First-principles data

N dangling bond (backed by three Ga) with added H near the interface of Al2O3 on Al0.25Ga0.75N(0001), 1.2 Å deep in Al0.25Ga0.75N, interface 2, N-face (000-1) Al0.25Ga0.75N/Al2O3
functional: hybrid DFT (HSE06)
remark: one site in one model; a lower structure may be missing; not checked against measurements
binding energy (positive if bound) relative to interstitial H 5.0 Å into the Al0.25Ga0.75N (Fermi level at the VBM of Al0.25Ga0.75N): 1.77 eV
binding energy (positive if bound) relative to interstitial H 5.0 Å into the Al0.25Ga0.75N (Fermi level at mid-gap of Al0.25Ga0.75N): 3.30 eV
binding energy (positive if bound) relative to interstitial H 5.0 Å into the Al0.25Ga0.75N (Fermi level at the CBM of Al0.25Ga0.75N): 1.66 eV